First-principles data

a Ge3C(11-20) slab [P-6m2] (slab thickness = 5.5 Å) was studied in PBE+D3(BJ) (remark: doubtful: it includes the strain energy of another functional's geometry), where its surface energy per unit area equals 0.43 J m-2. KCrAs2S7 [C2] was studied in PBEsol, where its a-axis lattice constant equals 8.861 angstrom, its unit-cell edge length b equals 9.795 angstrom and its c equals 6.339 angstrom. Within PBE, In2Al3P2As3 [Cm] is found to have an electron effective mass m* of 0.09 mₑ. Within MS2, Ge6Si25P [P1] is found to have a calculated largest energy gap near the Fermi level of 0.748 eV and a calculated HOMO-LUMO gap of 0.000 eV.